Calculated properties

Task: estimate the PBEsol on r2SCAN geometries result for the mean line of the regular O atoms 3 to 5.5 Å from the metal in the amorphous SiO2 in a stack of Mo(110)–amorphous SiO2–Mo(110) junction with O added at an areal density of 1.8 nm⁻² (remark: one small model of the interface; the stack has a lower, rebuilt form).
Answer: σ(ΔEB) over atoms for O 1s (initial state) 0.21 eV

Task: estimate the r²SCAN result for the 108 O atoms in indium gallium oxide (amorphous, 1 In per 1 Ga) (defect-free, melt-quenched sample 1) (remark: not checked against measurements; a learned potential made the glass).
Answer: std dev of initial-state ΔBE(O 1s) over atomic sites 0.37 eV, lowest O 1s binding energy relative to the mean over O atoms (initial state) -0.69 eV and most positive initial-state O 1s chemical shift from the average binding energy of these oxygen atoms 0.97 eV

Q: What does PBEsol on HSE06+D3(BJ) geometries give for the mean line of the regular O atoms inside the SnO in a stack of a-Al2O3/SnO(001) heterostructure (remark: one small model of the interface)?
A: The σ(ΔEB) over atoms for O 1s (initial state) is 0.02 eV.

Q: What does r²SCAN give for the 96 O atoms in amorphous InGaZnO4 of low density (5.53 g/cm³) (defect-free, quenched sample 8) (remark: not checked against measurements; a learned potential made the glass)?
A: The std dev of initial-state ΔBE(O 1s) over atomic sites is 0.40 eV, the lowest O 1s binding energy relative to the mean over O atoms (initial state) is -1.12 eV and the most positive initial-state O 1s chemical shift from the average binding energy of these oxygen atoms is 1.15 eV.

Q: What does PBEsol on HSE06 geometries give for the mean line of the regular O atoms inside the amorphous Al2O3 in a stack of amorphous Al2O3 film on amorphous In3GaZn2O8 (remark: one small model of the interface)?
A: The σ(ΔEB) over atoms for O 1s (initial state) is 0.40 eV.

Task: estimate the PBEsol on r2SCAN geometries result for the mean line of the regular O atoms 3 to 5.5 Å from the metal in the monoclinic HfO2(010) in a stack of monoclinic HfO2(010) between TiN(001) electrodes (remark: one small model of the interface; the stack has a lower, rebuilt form).
Answer: σ(ΔEB) over atoms for O 1s (initial state) 0.31 eV

Q: What does r²SCAN give for the 96 O atoms in In-Ga-Zn oxide (amorphous, 5:1:3 metal atomic ratio) (defect-free, melt-quenched sample 3) (remark: not checked against measurements; a learned potential made the glass)?
A: The std dev of initial-state ΔBE(O 1s) over atomic sites is 0.29 eV, the lowest O 1s binding energy relative to the mean over O atoms (initial state) is -0.91 eV and the most positive initial-state O 1s chemical shift from the average binding energy of these oxygen atoms is 0.79 eV.

Q: What does r²SCAN give for the 99 O atoms in In-Ga-Zn oxide (amorphous, 1:2:1 metal atomic ratio) (defect-free, melt-quenched sample 1) (remark: not checked against measurements; a learned potential made the glass)?
A: The std dev of initial-state ΔBE(O 1s) over atomic sites is 0.34 eV, the lowest O 1s binding energy relative to the mean over O atoms (initial state) is -0.94 eV and the most positive initial-state O 1s chemical shift from the average binding energy of these oxygen atoms is 0.74 eV.

Task: estimate the PBEsol on HSE06 geometries result for the mean line of the regular O atoms inside the amorphous Al2O3 in a stack of Al2O3 on the As-terminated (001) face of GaAs (remark: one small model of the interface).
Answer: σ(ΔEB) over atoms for O 1s (initial state) 0.49 eV